Simulation summary

copper (space group Fm3̄m, cubic), pair of substitutional Mn and Ti atoms on the Cu sublattice, 108-atom host supercell by DFT (r2SCAN) (remark: this method missed its lab check on indium's pairs in Cu and Ag) -> maximum binding energy among the configurations examined (attraction positive) 0.039 eV
Rh (space group Fm-3m), Cl-O pair (Cl on Rh's site and interstitial O), 108-site supercell, 3.10 Å apart, sharing no host neighbours, O beside 4 Rh by PBEsol on rescaled r²SCAN geometries (remark: not checked against measurements; the interaction reaches far, so further shells and periodic images may matter) -> binding energy of the complex (positive if association is favoured) 0.287 eV
molybdenum (space group Im3̄m, cubic), interstitial nitrogen atom paired with a substitutional phosphorus atom on the molybdenum site, separated by 3.52 Å, 2 host atoms adjacent to both, 6 Mo around N, 108-site supercell by PBEsol on rescaled r²SCAN geometries (remark: not checked against measurements; the interaction reaches far, so further shells and periodic images may matter) -> binding energy of the complex (positive if association is favoured) 0.130 eV
Ru (space group P63/mmc), C-N pair (interstitial C and interstitial N), 96-site supercell, 3.53 Å apart, sharing 1 host neighbour, C beside 6 Ru, N beside 6 Ru by DFT (r2SCAN) (remark: not checked against measurements) -> binding energy of the complex (positive if association is favoured) -0.100 eV